{"formula": "GaIn15O24", "sg": "No. 148", "xc": "HSE06", "computed bandgap [eV]": 2.63}
{"formula": "Al3InN4 (111) surface", "sg": "No. 121", "xc": "r2SCAN", "remark": "may be polar", "E_surf [J m⁻²]": 2.78}
{"formula": "C3NRe6", "sg": "No. 187", "xc": "r2SCAN", "G [GPa]": 249, "elastic modulus [GPa]": 622}
{"formula": "CuNi4O5", "sg": "No. 87", "xc": "r²SCAN+U", "total magnetic moment per atom [μ_B/atom]": 0.00}
{"formula": "Nb2WO8", "sg": "Pmmn", "case": "(100) surface", "xc": "r²SCAN+rVV10", "E_surf [J m⁻²]": 0.95}
{"formula": "NO5ScTa2", "sg": "No. 14", "xc": "HSE06", "volume [Å³ per atom]": 10.7}
{"formula": "NaCaAsO4", "sg": "Cmcm", "xc": "r²SCAN+rVV10", "electron effective mass [m_0]": 0.47}
{"formula": "Ba8Fe3GaS16", "sg": "No. 6", "xc": "r²SCAN+rVV10", "bulk modulus [GPa]": 43}
{"formula": "Sm3Sc(HO2)(SeO4)4(OH)3·4H2O", "sg": "No. 1", "xc": "r²SCAN+rVV10", "self-trapped hole (STH) level above E_v [eV]": 3.10, "E_ST (hole) [eV]": 1.62}
{"formula": "MgZnHf2N4", "sg": "R3m", "xc": "HSE06", "computed smallest valence-to-conduction band separation at the same k-point [eV]": 3.11, "computed SOC-corrected band gap [eV]": 2.18}
{"formula": "C6Ge4Hf12PbTl", "sg": "No. 174", "xc": "r2SCAN", "total magnetic moment per atom [μ_B/atom]": 0.00}
{"formula": "Mg8MnMo15O32", "sg": "No. 2", "xc": "r²SCAN+U", "volume [Å³ per atom]": 12.0}
{"formula": "BaRh2Sn", "sg": "No. 194", "xc": "r2SCAN", "total magnetic moment per atom [μ_B/atom]": 0.00}
{"formula": "NiTiF8", "sg": "Pmmn", "xc": "HSE06", "computed smallest valence-to-conduction band separation at the same k-point [eV]": 3.62}
{"formula": "NbPd2Pt", "sg": "No. 59", "xc": "r2SCAN", "mass density [g/cc]": 13.47, "energy relative to the most stable decomposition products [meV/atom]": 6, "cohesive energy of the solid [eV per atom]": 5.63, "DOS at E_F [per eV per atom]": 0.54}
{"formula": "B14Si3Ta11TiW", "sg": "No. 59", "xc": "r2SCAN", "volume [Å³ per atom]": 11.0}
{"formula": "Sc3Ni6Si2", "sg": "Im-3m", "xc": "r2SCAN", "formation enthalpy [eV per atom]": -0.70}
{"formula": "K3BiO", "sg": "C2/m", "case": "interstitial H", "xc": "r²SCAN+rVV10, against HSE06's band edges", "deepest defect transition level, from the nearer of the VBM and CBM [eV]": 0.45, "donor level below the CBM [eV]": 0.49, "acceptor ionization energy [eV]": 0.45, "formation energy of interstitial H⁺ with the Fermi level at the valence band maximum [eV]": 0.57}
{"formula": "Ru2PtZn2Ga4", "sg": "I4/mmm", "xc": "r2SCAN", "total magnetic moment per atom [μ_B/atom]": 0.00}
{"formula": "Mn6Pt21Th", "sg": "No. 148", "xc": "r2SCAN", "computed bandgap [eV]": 0.00}
{"formula": "As8Ni8VZr7", "sg": "No. 6", "xc": "r2SCAN", "volume [Å³ per atom]": 15.1}
{"formula": "In2SSe2", "sg": "No. 109", "xc": "r²SCAN+rVV10", "volume [Å³ per atom]": 32.9}
{"formula": "Mo2N3", "sg": "No. 63", "xc": "PBEsol", "bulk modulus [GPa]": 270}
{"formula": "As4Ba4O3Zn5", "sg": "No. 119", "xc": "r²SCAN+rVV10", "volume [Å³ per atom]": 20.8}